DFT results

Within r²SCAN, Ga_Hf near the a-HfO₂/a-In₃GaZn₂O₈ interface (1.9 Å into the amorphous HfO2 from interface 1, at a site bonded to 8 O, Fermi level at the VBM of amorphous In3GaZn2O8, against α-Ga and hcp Hf) (remark: one site in one model; includes a wider rearrangement of the stack; not converged with the cell's size; not checked against measurements) is found to have a defect formation energy E_f for q = +1 of 6.56 eV.
Within optB86b-vdW on r2SCAN geometries, Al impurity in HfB₂ in P6/mmm, hexagonal (chemical potentials bounded by the elemental phases or spontaneous vacancy formation, competing compounds not considered) (remark: not checked against measurements; may not be converged with the cell's size; this route is in doubt) is found to have an equilibrium Ea for interstitial diffusion from the ground-state site, Hf-rich of 10.88 eV and an equilibrium Ea for interstitial diffusion from the ground-state site, B-rich of 12.71 eV.